r2SCAN+SOC gives Y3PdZn2 in P4/mmm, No. 123 a formation energy of -0.58 eV atom⁻¹.
rVV10 gives Cu2CrS4 in I-42m, No. 121 a B0 of 34 GPa.